Calculated properties

| crystal | system | functional | remark | result |
|---|---|---|---|---|
| aqueous oxidation of the Si-Si bond of Si(OH)3-SiH2PH2 (a cluster model of phosphorus-doped silicon) by HO2⁻ | 3 further explicit waters, etchant at 1 mol/L, multistep oxidation | PBE0-D3(BJ)/SMD//B3LYP-D4 | this method missed its lab check; the change with temperature is unreliable | log10 of the Eyring rate per bond in s⁻¹ (80 °C, 1 mol/L of etchant) 6.5 |
| SiH3CH3(ads) → SiH2CH3(ads) + H(ads) on NbSi2(10-12) (Si termination, F precoverage 16.3 nm⁻²) | 1.53 nm² cell | harmonic transition-state theory on rev-vdW-DF2 | this method missed its lab check on clean surfaces' barriers; the layer has a lower arrangement that the search missed; the surface itself rearranges; the layer rearranges into a higher form than its reference, and a lower one may exist; may include a further rebuilding of the surface | log10 of the reaction probability per collision from the gas (300 °C, if the layer doesn't block it) -15.0 |
| β-Si3N4(0001) surface with 6.0 OH and 6.0 NH groups per nm² | etch step (*N)2(*NH)SiF + HF(g) + NH3(g) → (*N)2SiF2···*NH2 + NH3(g) (HF adding across the Si-N back bond (to *NH), with NH3 as the proton's relay), 1.50 nm² cell | transition-state theory on rev-vdW-DF2//r²SCAN+rVV10 | r2SCAN+rVV10 missed its lab check on barriers; a lower path may exist; the surface is metastable, as it has a lower form | log10 of the rate constant of crossing the barrier in s⁻¹ (from the adsorbed state, 25 °C) -15.0; log10 of the rate constant of crossing the barrier in s⁻¹ (from the adsorbed state, 250 °C) -3.2; log10 of the rate constant of crossing the barrier in s⁻¹ (from the adsorbed state, 600 °C) 3.1 |
| H2O2 on an initially clean (110) surface of GaAs | coverage 0.74 per nm², intact | ωB97M-V//r²SCAN+rVV10 | the same calculation in r2SCAN+rVV10 missed its lab check; at best metastable, as a reacted form is lower in r2SCAN+rVV10 | adsorption energy (negative if bound) -0.85 eV |
| the reaction IrF6* + Al* → IrF5* + AlF* on Al/Ir-terminated IrAl(110) precovered with 3.9 Al per nm² | 1.02 nm² cell | harmonic transition-state theory on RPBE//rev-vdW-DF2 | an adsorbed state may be short-lived; it may split as it lands; the saddle is mainly another motion than the bond's breaking; may be too fast, as any rise to the separated fragments isn't counted; further bonds break past the saddle | log10 of the forward rate constant in s⁻¹ (200 °C, per site at unit coverages) 9.0; log10 of the forward rate constant in s⁻¹ (300 °C, per site at unit coverages) 9.6; log10 of the forward rate constant in s⁻¹ (400 °C, per site at unit coverages) 10.1 |
| amorphous In-Ga-Zn oxide (In:Ga:Zn = 3:2:1) | Zn atom (bonded to 4 O; 3.68 Å from the defect) at an O vacancy (charge +2; the missing O was bonded to 1 In, 1 Ga and 1 Zn; nearest metals In at 2.2 Å, Ga at 2.5 Å, Zn at 2.7 Å, Zn at 2.7 Å and In at 3.5 Å) | HSE06 on r²SCAN geometries | such values missed their lab check; a learned potential made the glass; the sign means little, as η is near 1 | quadrupole coupling C_Q of ⁶⁷Zn -20.8 MHz |
| (101)-oriented α-cristobalite SiO2 with a single-silanol surface concentration of 4.9 × 10¹⁴ cm⁻² | C atom (in C8H23N4Ta; bonded to 2 H and N) of the adsorbed product of the step O-Ta(NMe2)4* + H → O-Ta(NMe2)3(NMeCH2)* + H2 (earlier: Ta(NMe2)5 binds at O-H and loses NMe2 as HNMe2), coverage 0.61 per nm² | PBEsol ΔSCF on r²SCAN+rVV10 geometries | its lab check passed, but had no case like this; the product may have lower forms | core-level C 1s binding energy (from the vacuum level of the adsorbate-free surface, calibrated to one measured line) 289.89 eV |
| bixbyite In2O3(111) hydroxylated to 3.4 bridging OH groups per nm² | band of the In-O stretch of O bonded to In and Mo (mixed with the Mo-Cl stretch of Cl bonded to Mo; one mode per cell) at the reacting site after the step O-H* + MoO2Cl2 → O-MoO2Cl* + HCl, 1.8 nm² cell | r²SCAN+rVV10 | the product may have lower forms | mean length of the stretching bonds 2.308 Å; Cartesian force constant between the bond's two atoms (along the bond) 0.7 eV/Å²; share of the named motion in the band 68 % |